First-principles data

[PBE0@PBE] BaClBr (space group P4/nmm), (100) face, 12.3-Å-thick slab: ionization potential = 8.56 eV
[LDA] ordered In0.5Ga0.5Se (space group Pm), nanosheet, 2-layer slab (remark: doubtful): ionization potential = 5.81 eV
[PBE] sodium tetrasulfide (NaS2) (space group I-42d), (110) face, 3.4-Å-thick slab: ionization potential = 5.25 eV
[PBEsol] bismuth telluride (Bi2Te3), nanosheet: ionization potential = 5.45 eV